crystal	symmetry	theory	result
RbPdTe	C2/m	r2SCAN+rVV10	ħω_p (intraband, unscreened) 3.12 eV; unscreened plasma energy (minimum over polarisation directions) 0.12 eV; position of the lowest plasmon resonance 2.18 eV; width of the transparency window above the plasmon 0.64 eV; solar absorptance α_s (opaque) 67 %; luminous transmittance of a 10 nm thick film 84 %
Pd2Au6Ga	P-1	r²SCAN	ħω_p (intraband, unscreened) 6.77 eV; unscreened plasma energy (minimum over polarisation directions) 6.46 eV; −Re(ε)/Im(ε) at a wavelength of 633 nm 0.64; solar absorptance α_s (opaque) 31 %; luminous transmittance of a 10 nm thick film 37 %; hyperbolic spectral bandwidth Δ(ħω) 0.00 eV
Cu3Ga7	Im-3m	r²SCAN	ħω_p (intraband, unscreened) 5.96 eV; position of the lowest plasmon resonance 14.41 eV; −Re(ε)/Im(ε) at a wavelength of 633 nm 0.93; solar absorptance α_s (opaque) 19 %; luminous transmittance of a 10 nm thick film 12 %; interband ε_2 averaged over 800–2500 nm 93
AgAu4Zn	C2/m	r²SCAN	ħω_p (intraband, unscreened) 8.13 eV; unscreened plasma energy (minimum over polarisation directions) 7.96 eV; −Re(ε)/Im(ε) at a wavelength of 633 nm 4.0; solar absorptance α_s (opaque) 18 %; luminous transmittance of a 10 nm thick film 56 %; hyperbolic spectral bandwidth Δ(ħω) 0.00 eV
SrCaAu10	Pmmm, No. 47	r²SCAN	ħω_p (intraband, unscreened) 6.00 eV; unscreened plasma energy (minimum over polarisation directions) 4.83 eV; −Re(ε)/Im(ε) at a wavelength of 633 nm 0.36; solar absorptance α_s (opaque) 32 %; luminous transmittance of a 10 nm thick film 40 %; hyperbolic spectral bandwidth Δ(ħω) 0.00 eV
Ta5Nb6Pd	Immm, No. 71	r²SCAN	ħω_p (intraband, unscreened) 5.59 eV; unscreened plasma energy (minimum over polarisation directions) 5.00 eV; position of the lowest plasmon resonance 13.90 eV; −Re(ε)/Im(ε) at a wavelength of 633 nm 0.36; solar absorptance α_s (opaque) 31 %; luminous transmittance of a 10 nm thick film 20 %
MgAu2Zn2Ga2	C2/m, No. 12	r²SCAN	ħω_p (intraband, unscreened) 7.56 eV; unscreened plasma energy (minimum over polarisation directions) 7.21 eV; position of the lowest plasmon resonance 13.39 eV; −Re(ε)/Im(ε) at a wavelength of 633 nm 0.10; solar absorptance α_s (opaque) 29 %; luminous transmittance of a 10 nm thick film 15 %
GaSb2O6	P42/mnm	r²SCAN	ħω_p (intraband, unscreened) 2.96 eV; position of the lowest plasmon resonance 1.49 eV; width of the transparency window above the plasmon 2.98 eV; solar absorptance α_s (opaque) 71 %; luminous transmittance of a 10 nm thick film 95 %; hyperbolic spectral bandwidth Δ(ħω) 0.00 eV
ZrZn	Pm-3m	r²SCAN	ħω_p (intraband, unscreened) 2.04 eV; position of the lowest plasmon resonance 15.27 eV; solar absorptance α_s (opaque) 45 %; luminous transmittance of a 10 nm thick film 17 %; interband ε_2 averaged over 800–2500 nm 32
LaPd4Al	Cmmm, No. 65	r²SCAN	ħω_p (intraband, unscreened) 3.86 eV; unscreened plasma energy (minimum over polarisation directions) 3.24 eV; position of the lowest plasmon resonance 22.77 eV; −Re(ε)/Im(ε) at a wavelength of 633 nm 0.29; solar absorptance α_s (opaque) 38 %; luminous transmittance of a 10 nm thick film 27 %
YPtGe	Pnma	r²SCAN	ħω_p (intraband, unscreened) 4.11 eV; unscreened plasma energy (minimum over polarisation directions) 3.62 eV; position of the lowest plasmon resonance 15.94 eV; solar absorptance α_s (opaque) 50 %; luminous transmittance of a 10 nm thick film 35 %; hyperbolic spectral bandwidth Δ(ħω) 0.00 eV
TiNb2Pd	P4mm, No. 99	r²SCAN	ħω_p (intraband, unscreened) 4.45 eV; unscreened plasma energy (minimum over polarisation directions) 3.47 eV; position of the lowest plasmon resonance 11.78 eV; −Re(ε)/Im(ε) at a wavelength of 633 nm 0.36; solar absorptance α_s (opaque) 34 %; luminous transmittance of a 10 nm thick film 18 %
Y5RuPd2	Pbam, No. 55	r²SCAN	ħω_p (intraband, unscreened) 2.09 eV; unscreened plasma energy (minimum over polarisation directions) 1.69 eV; position of the lowest plasmon resonance 11.28 eV; −Re(ε)/Im(ε) at a wavelength of 633 nm 0.04; solar absorptance α_s (opaque) 44 %; luminous transmittance of a 10 nm thick film 31 %
Hf2MnZn	P4/mmm, No. 123	r²SCAN	ħω_p (intraband, unscreened) 3.80 eV; unscreened plasma energy (minimum over polarisation directions) 3.37 eV; position of the lowest plasmon resonance 15.78 eV; solar absorptance α_s (opaque) 45 %; luminous transmittance of a 10 nm thick film 27 %; hyperbolic spectral bandwidth Δ(ħω) 0.00 eV
Ti3NiIr2In2Ga	Amm2, No. 38	r²SCAN	ħω_p (intraband, unscreened) 1.49 eV; unscreened plasma energy (minimum over polarisation directions) 1.00 eV; position of the lowest plasmon resonance 13.64 eV; solar absorptance α_s (opaque) 43 %; luminous transmittance of a 10 nm thick film 17 %; hyperbolic spectral bandwidth Δ(ħω) 0.00 eV
Ir5In2B4	Cm, No. 8	r²SCAN	ħω_p (intraband, unscreened) 2.63 eV; unscreened plasma energy (minimum over polarisation directions) 2.14 eV; position of the lowest plasmon resonance 22.66 eV; solar absorptance α_s (opaque) 51 %; luminous transmittance of a 10 nm thick film 24 %; hyperbolic spectral bandwidth Δ(ħω) 0.00 eV
Fe7Zn	Fm-3m, No. 225	r²SCAN	ħω_p (intraband, unscreened) 5.01 eV; position of the lowest plasmon resonance 12.60 eV; −Re(ε)/Im(ε) at a wavelength of 633 nm 0.39; solar absorptance α_s (opaque) 34 %; luminous transmittance of a 10 nm thick film 25 %; interband ε_2 averaged over 800–2500 nm 49
YScCuIn	F-43m, No. 216	r²SCAN	ħω_p (intraband, unscreened) 3.00 eV; position of the lowest plasmon resonance 12.38 eV; −Re(ε)/Im(ε) at a wavelength of 633 nm 0.02; solar absorptance α_s (opaque) 50 %; luminous transmittance of a 10 nm thick film 36 %; interband ε_2 averaged over 800–2500 nm 30
Mg15Bi	P-6m2, No. 187	r²SCAN	ħω_p (intraband, unscreened) 4.73 eV; position of the lowest plasmon resonance 11.25 eV; −Re(ε)/Im(ε) at a wavelength of 633 nm 2.0; solar absorptance α_s (opaque) 14 %; luminous transmittance of a 10 nm thick film 20 %; hyperbolic spectral bandwidth Δ(ħω) 0.00 eV
Ni2Sb3Te	Pm, No. 6	r²SCAN	ħω_p (intraband, unscreened) 4.33 eV; unscreened plasma energy (minimum over polarisation directions) 3.99 eV; position of the lowest plasmon resonance 17.28 eV; solar absorptance α_s (opaque) 41 %; luminous transmittance of a 10 nm thick film 15 %; hyperbolic spectral bandwidth Δ(ħω) 0.00 eV
Sc6AsP3S2	C2/m, No. 12	r²SCAN	ħω_p (intraband, unscreened) 4.32 eV; unscreened plasma energy (minimum over polarisation directions) 4.18 eV; position of the lowest plasmon resonance 18.30 eV; solar absorptance α_s (opaque) 60 %; luminous transmittance of a 10 nm thick film 47 %; hyperbolic spectral bandwidth Δ(ħω) 0.00 eV
PdAuSn2	P-3m1, No. 164	r²SCAN	ħω_p (intraband, unscreened) 7.03 eV; unscreened plasma energy (minimum over polarisation directions) 6.39 eV; position of the lowest plasmon resonance 12.63 eV; −Re(ε)/Im(ε) at a wavelength of 633 nm 0.77; solar absorptance α_s (opaque) 27 %; luminous transmittance of a 10 nm thick film 21 %
Ca12Zn6Ga	Im-3, No. 204	r²SCAN	ħω_p (intraband, unscreened) 2.25 eV; position of the lowest plasmon resonance 10.42 eV; −Re(ε)/Im(ε) at a wavelength of 633 nm 1.1; solar absorptance α_s (opaque) 33 %; luminous transmittance of a 10 nm thick film 42 %; interband ε_2 averaged over 800–2500 nm 39
SrCu3S3	P63/m	r²SCAN	ħω_p (intraband, unscreened) 2.13 eV; unscreened plasma energy (minimum over polarisation directions) 0.68 eV; position of the lowest plasmon resonance 1.82 eV; width of the transparency window above the plasmon 0.24 eV; solar absorptance α_s (opaque) 72 %; luminous transmittance of a 10 nm thick film 92 %
Rh2Sb	Fm-3m, No. 225	r²SCAN	ħω_p (intraband, unscreened) 5.81 eV; position of the lowest plasmon resonance 18.50 eV; −Re(ε)/Im(ε) at a wavelength of 633 nm 0.21; solar absorptance α_s (opaque) 43 %; luminous transmittance of a 10 nm thick film 33 %; interband ε_2 averaged over 800–2500 nm 17
Ni7Ir3Si4	C2/m, No. 12	r²SCAN	ħω_p (intraband, unscreened) 3.25 eV; unscreened plasma energy (minimum over polarisation directions) 2.25 eV; position of the lowest plasmon resonance 21.54 eV; −Re(ε)/Im(ε) at a wavelength of 633 nm 0.04; solar absorptance α_s (opaque) 42 %; luminous transmittance of a 10 nm thick film 22 %
CaTi2Pd9	P4/mmm, No. 123	r²SCAN	ħω_p (intraband, unscreened) 3.14 eV; unscreened plasma energy (minimum over polarisation directions) 2.99 eV; position of the lowest plasmon resonance 9.10 eV; −Re(ε)/Im(ε) at a wavelength of 633 nm 0.13; solar absorptance α_s (opaque) 40 %; luminous transmittance of a 10 nm thick film 16 %
TiMoS3	P21/m	r²SCAN	ħω_p (intraband, unscreened) 2.49 eV; unscreened plasma energy (minimum over polarisation directions) 2.01 eV; position of the lowest plasmon resonance 22.10 eV; solar absorptance α_s (opaque) 58 %; luminous transmittance of a 10 nm thick film 42 %; hyperbolic spectral bandwidth Δ(ħω) 0.00 eV
WPd6Cu	P4/mmm, No. 123	r²SCAN	ħω_p (intraband, unscreened) 3.20 eV; unscreened plasma energy (minimum over polarisation directions) 1.98 eV; position of the lowest plasmon resonance 22.58 eV; −Re(ε)/Im(ε) at a wavelength of 633 nm 0.24; solar absorptance α_s (opaque) 34 %; luminous transmittance of a 10 nm thick film 12 %
TiNbAlC	P-6m2, No. 187	r²SCAN	ħω_p (intraband, unscreened) 3.24 eV; unscreened plasma energy (minimum over polarisation directions) 2.44 eV; position of the lowest plasmon resonance 17.67 eV; solar absorptance α_s (opaque) 48 %; luminous transmittance of a 10 nm thick film 30 %; hyperbolic spectral bandwidth Δ(ħω) 0.00 eV
ScCu2Al2	I4/mmm, No. 139	r²SCAN	ħω_p (intraband, unscreened) 5.73 eV; unscreened plasma energy (minimum over polarisation directions) 5.10 eV; position of the lowest plasmon resonance 14.78 eV; −Re(ε)/Im(ε) at a wavelength of 633 nm 0.46; solar absorptance α_s (opaque) 36 %; luminous transmittance of a 10 nm thick film 44 %
Ca3Cu4Si2	C2/m, No. 12	r²SCAN	ħω_p (intraband, unscreened) 3.28 eV; unscreened plasma energy (minimum over polarisation directions) 1.83 eV; position of the lowest plasmon resonance 12.62 eV; −Re(ε)/Im(ε) at a wavelength of 633 nm 0.13; solar absorptance α_s (opaque) 42 %; luminous transmittance of a 10 nm thick film 30 %